{"formula": "scandium cobalt phosphide (ScCoP)", "sg": "Pnma, #62", "xc": "r2SCAN", "magnetization M [μB per atom]": 0.29}
{"formula": "chalcopyrite CuGaTe2", "sg": "I-42d, #122", "xc": "PBE", "magnetization M [μB per atom]": 0.00}
{"formula": "copper cadmium gallium selenide (CuCd2GaSe4)", "sg": "I-42m, #121", "xc": "r2SCANh", "magnetization M [μB per atom]": 0.00}
{"formula": "lutetium vanadium rhenium oxide (Lu4V3ReO14)", "sg": "R-3m, #166", "xc": "r2SCAN+U", "magnetization M [μB per atom]": 0.27}